DFT results

compound & space group & case & theory & remark & result \\
\hline
BaGaTaO5 (110) surface & C2/c & slab thickness = 10.7 Å & DFT (r2SCAN) & - & surface energy 0.69 J/m2 \\
TaW7 & R-3m & neutral W monovacancy (V_W) (site 3 of 3), tungsten-rich, 32 atoms/cell & r2SCAN+SOC & doubtful: it includes the strain energy of another functional's geometry & formation energy 4.38 eV \\
BaSc2As2 (101) surface & I4/mmm & slab thickness = 8.3 Å & DFT (r2SCAN) & - & mean distance to the nearest neighbour 2.822 Å; distance between the film's outermost nuclei 6.964 Å; shortest distance between two atoms 2.609 Å \\
Y3Sc2InN6 & Cmmm & (010) surface, 7.1 Å film & GAM & - & ionization potential 3.30 eV \\
TiAl2Cl8 & C2/c & Nb substituting for Ti (Nb_Ti), 1 out of 4 & DD-RSH-CAM & - & calculated widest gap near the Fermi level 5.079 eV; calculated gap between filled and empty levels 5.079 eV; net spin moment of the cell 9 μB; largest spin moment on one atom 2.165 μB \\
Na2InGaSe4 & I-4 & - & r2SCAN+D3(BJ)-ATM+SOC & doubtful: it includes the strain energy of another functional's geometry & formation energy -1.00 eV/atom \\
FeCoNi2 & P-3m1 & - & hybrid DFT (HSE06) & - & largest spin moment on one atom 3.163 μB \\
RuFeP2 & Pmc2_1 & - & hybrid DFT (HSE06) & doubtful & formation energy -0.45 eV/atom \\